First-principles data

[r²SCAN] HfPd2Zn in I4/mmm, #139: volume per atom = 15.8 Å^3/atom
[r²SCAN] TlZrF5 in P21/c: formation energy from the elements = -3.49 eV atom⁻¹
[RPBE] Nb5Te4 in I4/m, #87, (110) slab: ΔE_H (RPBE) = 0.07 eV
[r²SCAN] BaHo2PdO5 in P4/mbm, #127: incompressibility = 153 GPa
[PBEsol] Hf on nitride planes Al·Al·Al·Al·Al·Al·Al·Al·Al·Al·Al·Al·Al·Ga on GaN at +0% strain, In in channel plane 3 (remark: planes in order from the GaN): sheet density = 39.3 10¹²/cm², mean barrier height ⟨ΦB⟩ = 1.53 eV, minimum intralayer buckling δ_min of the nitride planes = 0.55 Å, depth of the 2DEG in the channel = 5.46 Å, sub-band separation = 1.01 eV
[r²SCAN] double perovskite strontium aluminum niobate: volume per atom = 11.8 Å^3/atom
[VASP (PBEsol)] WS2:Ta (N_Ta = 10^20.67 cm⁻³, T_growth = 900 °C, anion share = 0.6): log10 of the hole concentration in cm⁻³ = 20.67, supersaturation in energy terms = -0.149 eV
[PBE] Ni3P in Pm-3m, (111) surface, no spin (remark: perhaps lowered by a distortion): surface energy σ = 1.26 J/m^2
[r2SCAN+rVV10] 2H-cadmium(II) iodide, (0001) slab: ionization energy = 6.61 eV
[r²SCAN] Hf2NiPt5 in P-62m, #189, (0001) slab, spin-paired calculation: surface energy σ = 1.85 J/m^2
[r²SCAN] alpha-MoSi2 in I4/mmm: formation energy from the elements = -0.47 eV atom⁻¹ [expt.: formation enthalpy = -31.48 kcal/mol, or -0.455 eV/atom (298 K)]
[r²SCAN] Sr3(BO3)As in P63/mmc, #194: net magnetization = 0.00 μ_B/atom